Simulation summary

harmonic transition-state theory on RPBE//rev-vdW-DF2 run on the reaction Rh(MeCp)(chd)* → Rh(cyclo[CH2CHCHCHCHCH])(MeCp)* + H* on Rh(211) precovered with 7.3 CO per nm², 1.78 nm² cell, chd: 1,3-cyclohexadiene (remark: the barrier may be too low, as DFT didn't follow the whole path; may be too fast, as any rise to the separated fragments isn't counted; the reactant is unbound in this method, so this means little) finished: log10 of the forward rate constant in s⁻¹ at 200 °C = 6.7, log10 of the forward rate constant in s⁻¹ at 300 °C = 7.9, log10 of the forward rate constant in s⁻¹ at 400 °C = 8.9